- Ni2CrS4 (C2/m): r²SCAN mass per unit volume 4.56 g/cm3, E_hull (compound itself excluded from the hull) 76 meV atom⁻¹, cohesion energy 4.13 eV atom⁻¹, electronic density of states at the Fermi level N(EF) 0.40 per eV per atom
- Sc4C2As (R-3m): r²SCAN mass per unit volume 3.87 g/cm3, E_hull (compound itself excluded from the hull) 131 meV atom⁻¹, cohesion energy 5.70 eV atom⁻¹, electronic density of states at the Fermi level N(EF) 0.27 per eV per atom
- Ba3CrO6 (R-3): PBEsol mass per unit volume 5.99 g/cm3
- Tl2MoO4 (C2): r²SCAN+rVV10 mass per unit volume 7.25 g/cm3, E_hull (compound itself excluded from the hull) -75 meV atom⁻¹, cohesion energy 4.84 eV atom⁻¹